Simulation summary

- Cu2MnSiSe4 [Pmn21]: r2SCAN+rVV10 calculated density 5.11 g/cm^3, formation energy with respect to competing phases 7 meV/atom, cohesive energy (E_coh) 3.91 eV/atom